Computed values

crystal; space group; case; theory; remark; result
HfO2; Pca21, No. 29; Lu-on-Hf substitution, charge 0, spin 1/2, about C1 symmetry, nucleus: O with 2 Hf at 2.03 to 2.14 Å and 1 Lu at 2.43 Å, 2.34 Å from the atom with the most spin; HSE; "a lower, rearranged state exists; the defect's images may have set the spin's place; the electron may be partly the host's own"; PAW-sphere p spin population of the atom 0.360 electrons
periclase (MgO); -; pair made of a Ti-on-Mg substitution and an Al-on-Mg substitution, charge 0, spin 3/2, about C2v symmetry, nucleus: Mg with 6 O at 2.09 to 2.33 Å, 2.95 Å from the atom with the most spin, mean of 2 alike; HSE; the isotropic part lacks core polarization; "isotropic part of the ²⁵Mg hyperfine tensor -1.99 MHz; anisotropic ²⁵Mg hyperfine coupling constant b (A∥ = a + 2b) -0.28 MHz"
SiO2 film on the Si(111) substrate; -; "Si atom (bonded to 4 Si at 2.31 to 2.35 Å; 4.0 Å from the defect's centre; 4.2 Å into the Si from the interface) at a Si vacancy (charge -1; spin moment 1 μB; 0.9 Å into the Si from the interface) in a stack"; PBEsol ΔSCF on HSE06 geometries; "atoms' shifts narrowly missed their lab check; one small model of the interface; the mean of any spin-split line; the carrier is trapped on other atoms nearby; the frozen core made Si's shifts 12% too large in test molecules; not converged with the cell's size"; Si 2p core-level shift relative to the same atom in the defect-free structure -0.46 eV
first intermediate in the aqueous cleavage of the Si-Si bond of SiF3-Si(GeH3)3 (a cluster model of SiGe) by water; -; "3 further explicit waters, in pure water, associative path; at this point: adduct"; ωB97M-V/SMD//B3LYP-D4; -; "Wiberg index of the scissile Si–Si bond to the leaving group 0.85; IAO atomic charge at the Si centre 1.69 e; q_IAO(leaving Si) -0.14 e; Si–O Wiberg index for the newly created bond 0.66"
rutile SnO2; P42/mnm, No. 136; Cr-on-Sn substitution, charge +2, spin 1, about C2v symmetry, nucleus: Sn with 6 O at 2.02 to 2.24 Å, 3.58 Å from the atom with the most spin, mean of 2 alike; PBEsol on HSE06 geometries; -; ∫(ρ↑ − ρ↓) dV over the atom's Voronoi cell 0.001 electrons
SiO2 on Si0.75Ge0.25(110) strained to Si; -; Si dangling bond (backed by three Si, a centre of the Pb family) near the interface, 0.7 Å into the Si0.75Ge0.25 from interface 2, total charge 0, reaction: Si-H + HF → Si-F + H2; r²SCAN; "one path at one site in one model; an end point may not be fully relaxed; the products have a lower arrangement; not checked against measurements"; energy of the final configuration relative to an isolated uncharged passivated centre and one HF molecule in vacuum 0.58 eV
amorphous Ga-Zn oxide (Ga:Zn = 2:1); -; "Ga atom (with a share of the trapped electrons; neighbours O at 1.87, 1.89 and 1.91 Å; nearest metal Ga at 2.42 Å; 1.74 Å from the defect) at an O vacancy holding one H (charge -1; as H on metal; the missing O was bonded to 3 Ga; nearest metals Ga at 1.5 Å, Ga at 1.7 Å, Ga at 2.1 Å, Zn at 3.6 Å and Ga at 3.6 Å)"; r²SCAN; "such values missed their lab check; a learned potential made the glass; metals trap two of the electrons"; "nuclear quadrupole coupling constant C_Q of ⁷¹Ga -18.0 MHz; electric-field-gradient (EFG) asymmetry η 0.43"
a-In–Ga–Zn–O with cation ratio In:Ga:Zn = 5:1:6; -; O atom (neighbours Zn at 1.90 Å (which has 4 O), In at 2.13 Å (6 O), In at 2.17 Å (6 O), In at 2.40 Å (6 O)), non-defective cell, melt-quench realization 7, spectrum broadened by 1 eV, photon energies calibrated using the experimental ZnO peak; LAK with a full core hole on r2SCAN geometries; "not checked against measurements; a learned potential made the glass"; "oxygen K-edge photoabsorption cross section at peak 1 of 3 1.00 Mb; O K-edge XANES peak height (absolute cross section, 2nd of 3 peaks) 0.79 Mb; maximum cross-section of the 3rd of 3 peaks in the O K-edge absorption spectrum 0.32 Mb"
reaction Rh(hfac)(CO)2* + O* → Rh(CF3C(O)CC(CF3)O)(CO)2* + OH* on Rh(100); -; hfac: hexafluoroacetylacetonate; r2SCAN+rVV10//rev-vdW-DF2; this method puts whole depositions too far uphill; energy change of the surface reaction, each species adsorbed on its own 0.31 eV
AlH2* dissociating to AlH* + H* on Al/Cu-terminated η2-CuAl(001) (b < c < a); -; -; optB88-vdW//rev-vdW-DF2; the same calculation in rev-vdW-DF2 missed its lab check; forward barrier E_a,fwd, referenced to the adsorbed reactant 0.56 eV
hafnon (HfSiO4); -; Ti-on-Hf substitution, charge +1, spin 1/2, about C1 symmetry, nucleus: Ti with 7 O at 1.93 to 2.23 Å, part of the defect, 2.82 Å from the atom with the most spin; DD-PBE0 on HSE06 geometries; -; ∫(ρ↑ − ρ↓) dV over the atom's Voronoi cell -0.007 electrons
bare hexagonal La2O3(0001) after exchange of 0.8 O/nm², each for 2 Cl; -; reaction O(surface) + Cl2(g) → 2 Cl(surface) + 1/2 O2(g), surface unit cell of 1.20 nm²; rev-vdW-DF2//r2SCAN+rVV10; not checked against measurements; mean energy of reaction for building up this coverage from zero -1.62 eV
polar orthorhombic (Pca21) ZrO2 with La on 6.25% of the cation sites and Ta on 6.25% of the cation sites; -; uniform cation-plane-crossing switching path through Pbcm (oxygen crosses), (001) film, ε_biax = 0%, one quasirandom Zr28La2Ta2O64 cell; r2SCAN+rVV10; -; "volume per cation site (TS) 33.80 Å3; theoretical bandgap (at the transition state) 4.1 eV"
amorphous phase of InGaZnO4 (270 K/ps quench); -; "O atom (neighbours Zn at 1.97 Å (which has 4 O), In at 2.18 Å (6 O), In at 2.21 Å (5 O), In at 2.27 Å (4 O); 2.56 Å from the defect) at an O vacancy with one H 3.7 Å away (charge 0; as H on metal; the missing O was bonded to 2 In and 1 Ga; the metals nearest to the vacant site are In at 2.0 Å, Zn at 2.2 Å, Zn at 2.6 Å, Zn at 2.7 Å and Ga at 2.9 Å)"; HSE06 on r2SCAN geometries; "not checked against measurements; a learned potential made the glass; it may ionize in a larger cell"; "one-third of the trace of the ¹⁷O hyperfine tensor -146 MHz; principal ¹⁷O hyperfine coupling constant of smallest magnitude -132 MHz; intermediate-magnitude principal value of the ¹⁷O hyperfine tensor -132 MHz; ¹⁷O HFC tensor principal value of greatest magnitude -175 MHz"
a-In–Ga–Zn–O with cation ratio In:Ga:Zn = 1:2:1; -; "In atom (with a share of the trapped electrons; neighbours O at 2.07, 2.14 and 2.18 Å; nearest metal In at 2.84 Å; 3.03 Å from the defect) at interstitial H (charge -1; as a hydroxyl; nearest metals Ga at 2.3 Å, Ga at 2.3 Å, Zn at 2.8 Å, Zn at 3.0 Å and In at 3.0 Å)"; HSE06 ΔSCF on r2SCAN geometries; "not checked against measurements; a learned potential made the glass; metals trap two of the electrons, and in HSE06 such forms are almost never as stable as charge +1; includes a lasting rearrangement of the glass; without the cell's charged background, about 0.2 eV higher per unit of positive charge"; In 3d XPS binding energy shift vs. the mean over In atoms in the defect-free film -0.59 eV
bixbyite In2O3; Ia-3, No. 206; pair made of a Zn-on-In substitution and a N-on-O substitution, charge +2, spin 1, on the In site with 6 O at a mean 2.19 Å, about C1 symmetry, nucleus: In with 5 O at 2.10 to 2.17 Å, 3.35 Å from the atom with the most spin; PBEsol on HSE06 geometries; -; "¹¹⁵In nuclear quadrupole coupling constant 212 MHz; ∫(ρ↑ − ρ↓) dV over the atom's Voronoi cell 0.011 electrons"